Simulation summary

We ran HSE06-D3//r2SCAN+rVV10 on acetic acid adsorbed on bare β-Si3N4(10-10) (coverage 0.76 per nm², intact) (remark: not checked against measurements; at best metastable, as a reacted form is lower in r2SCAN+rVV10; a bond of the surface opens) and found that its binding energy to the surface (negative if bound) is -2.74 eV.

We ran r2SCAN+rVV10//rev-vdW-DF2 on Ru(acac)3 adsorbed on Ru(10-15) precovered with 5.9 NH per nm² (1.69 nm² cell, acac: acetylacetonate) (remark: the same calculation in rev-vdW-DF2 missed its lab check on clean surfaces; the layer rearranges into a higher form than its reference, and a lower one may exist; the search may have missed a lower arrangement of the layer) and found that its ΔE_ads (negative for stable adsorption) is -3.11 eV and its coverage-induced change in adsorption energy from the clean surface (positive if weaker) is 3.31 eV.

We ran HSE06-D3//r2SCAN+rVV10 on B₂H₆ on clean Cu₂O(111) (coverage 0.81 per nm², intact) (remark: not checked against measurements; at best metastable, as a reacted form is lower in r2SCAN+rVV10) and found that its binding energy to the surface (negative if bound) is -0.89 eV.

We ran optB88-vdW//rev-vdW-DF2 on ScCp3 adsorbed on Al/Sc-terminated Al3Sc(111) precovered with 2.5 (Cp) per nm² (2.03 nm² cell) (remark: the same calculation in rev-vdW-DF2 missed its lab check on clean surfaces; the surface itself rearranges; an adsorbed state may be short-lived) and found that its ΔE_ads (negative for stable adsorption) is -1.19 eV and its coverage-induced change in adsorption energy from the clean surface (positive if weaker) is 0.32 eV.

We ran RPBE//rev-vdW-DF2 on SiH₃Cl on Me-amd-precovered Ni/Si-terminated NiSi(111) (1.9 Me-amd/nm²) (1.54 nm² cell, Me-amd: N,N'-dimethylacetamidinate) (remark: the same calculation in rev-vdW-DF2 missed its lab check on clean surfaces; an adsorbed state may be short-lived; the search may have missed a lower arrangement of the layer) and found that its ΔE_ads (negative for stable adsorption) is -0.03 eV.

When AlH2(dmap) adsorbed on Al/Cu-terminated η2-CuAl(001) (axes b < c < a) (dmap: 1-dimethylamino-2-propoxide) is calculated with r2SCAN+rVV10//rev-vdW-DF2 (remark: the same calculation in rev-vdW-DF2 missed its lab check), the ΔE_ads (negative for stable adsorption) is -3.02 eV and the ΔE_form, energy zero set by solid Al and CH₄, H₂O, NH₃ and H₂ gases is 1.27 eV.

When HNMe2 adsorbed on bare Ge(111), with adatoms and rest atoms (2×2) (coverage 0.60 per nm², intact) is calculated with RPBE-D3//r2SCAN+rVV10 (remark: the same calculation in r2SCAN+rVV10 missed its lab check), the binding energy to the surface (negative if bound) is -0.52 eV.

We ran rev-vdW-DF2//r2SCAN+rVV10 on WF₆* on m-ZrO₂(001) fluorinated with 7.5 bridging F per nm² (coverage 0.93 per nm², intact) (remark: not checked against measurements) and found that its binding energy to the surface (negative if bound) is -0.86 eV.

We ran optB88-vdW//rev-vdW-DF2 on AlCl3 adsorbed on Al-terminated Al3Ta(110) precovered with 15.1 F per nm² (1.4 nm² cell) (remark: the same calculation in rev-vdW-DF2 missed its lab check on clean surfaces; the surface itself rearranges; the layer rearranges into a lower form than its reference; it may split as it lands; the search may have missed a lower arrangement of the layer; may include a further rebuilding of the surface) and found that its ΔE_ads (negative for stable adsorption) is -1.66 eV.

We ran rev-vdW-DF2//r2SCAN+rVV10 on CO adsorbed on GaN(101̄0), with one F on each top Ga and one H on each top N (coverage 1.01 per nm², intact) (remark: not checked against measurements) and found that its binding energy to the surface (negative if bound) is -0.24 eV.

When ZrCl₄ on α-quartz SiO₂(0001) with a surface F density of 9.7 nm⁻² (coverage 0.70 per nm², intact) is calculated with ωB97M-V//r2SCAN+rVV10 (remark: not checked against measurements), the binding energy to the surface (negative if bound) is -0.49 eV.

We ran ωB97M-V//r2SCAN+rVV10 on GeH₄ adsorbed at the bare (001) face of monoclinic HfO₂ (coverage 0.95 per nm², intact) (remark: not checked against measurements; the surface is metastable, as it has a lower form; at best metastable, as a reacted form is lower in r2SCAN+rVV10) and found that its binding energy to the surface (negative if bound) is -0.57 eV.

We ran optB88-vdW//rev-vdW-DF2 on NiI₂* on Al-terminated Ni₂Al₃(101̄1) (remark: the same calculation in rev-vdW-DF2 missed its lab check) and found that its ΔE_ads (negative for stable adsorption) is -5.61 eV and its formation energy relative to Ni(s), HI(g) and H₂(g) is -4.88 eV.

We ran rev-vdW-DF2//r2SCAN+rVV10 on SF₆ on clean GaAs(110) (coverage 0.74 per nm², intact) (remark: the same calculation in r2SCAN+rVV10 missed its lab check; at best metastable, as a reacted form is lower in r2SCAN+rVV10) and found that its binding energy to the surface (negative if bound) is -0.20 eV.

When cyclo[CH₂CH₂CH₂CH₂CH₂]* on Si-terminated Mo₅Si₃(110) is calculated with RPBE//rev-vdW-DF2 (remark: the same calculation in rev-vdW-DF2 missed its lab check), the ΔE_ads (negative for stable adsorption) is 0.26 eV and the ΔE_f [CH₄(g)/H₂(g) reference] is 4.36 eV.

We ran optB88-vdW//rev-vdW-DF2 on Al(CH₃)₃ adsorbed on Al-terminated RuAl(100) precovered with 2.5 (EtCp) per nm² (1.61 nm² cell) (remark: the same calculation in rev-vdW-DF2 missed its lab check on clean surfaces) and found that its ΔE_ads (negative for stable adsorption) is -0.87 eV.

When MoOCl₄ on Si-precovered (8.9 nm⁻²), Si-terminated Mo₃Si(110) (1.35 nm² cell) is calculated with optB88-vdW//rev-vdW-DF2 (remark: the same calculation in rev-vdW-DF2 missed its lab check on clean surfaces; an adsorbed state may be short-lived; it may split as it lands), the ΔE_ads (negative for stable adsorption) is -2.23 eV.

When MoCl₅ on Al-precovered Mo(321) (5.4 Al/nm²) (1.11 nm² cell) is calculated with rev-vdW-DF2 (remark: this method missed its lab check on clean surfaces; it may split as it lands), the ΔE_ads (negative for stable adsorption) is -4.94 eV.

We ran RPBE-D3//r2SCAN+rVV10 on HNMe2 adsorbed on bare Si(111), with adatoms and rest atoms (2×2) (coverage 0.65 per nm², intact) (remark: the same calculation in r2SCAN+rVV10 missed its lab check) and found that its binding energy to the surface (negative if bound) is -1.02 eV.

We ran rev-vdW-DF2 on Rh(CH₂CHCH₂)(CO)₂ on H-precovered Rh(211) (11.2 H/nm²) (1.07 nm² cell) (remark: this method missed its lab check on clean surfaces) and found that its ΔE_ads (negative for stable adsorption) is -3.34 eV.

We ran optB88-vdW//rev-vdW-DF2 on NbF₅ adsorbed on the Si-terminated NbSi₂(101̄2) surface pre-covered by 16.9 Nb nm⁻² (1.53 nm² cell) (remark: the same calculation in rev-vdW-DF2 missed its lab check on clean surfaces; the surface itself rearranges; an adsorbed state may be short-lived; it may split as it lands; the layer has a lower arrangement that the search missed; the layer is metastable) and found that its ΔE_ads (negative for stable adsorption) is -5.21 eV.

We ran r2SCAN+rVV10 on EtOH adsorbed on AlN(10-10), with one NH2 on each top Al and one H on each top N (coverage 1.08 per nm², intact) (remark: not checked against measurements) and found that its binding energy to the surface (negative if bound) is -0.65 eV.

When SiMe4 adsorbed on bare Pd(111) (coverage 0.95 per nm², intact) is calculated with rev-vdW-DF2 (remark: the same calculation in r2SCAN+rVV10 missed its lab check), the binding energy to the surface (negative if bound) is -0.57 eV.

When Co(CH₂CHCH₂)(CO)₃ adsorbed on the Si-terminated CoSi₂(111) surface pre-covered by 6.1 Co nm⁻² (1.49 nm² cell) is calculated with optB88-vdW//rev-vdW-DF2 (remark: the same calculation in rev-vdW-DF2 missed its lab check on clean surfaces; a bond is so stretched that an adsorbate may be little more than its pieces), the ΔE_ads (negative for stable adsorption) is -2.77 eV.